DFT results

With r²SCAN, we obtain for K2PoTeO6 [Fm-3m] a cell volume per atom of 14.1 Å3/atom.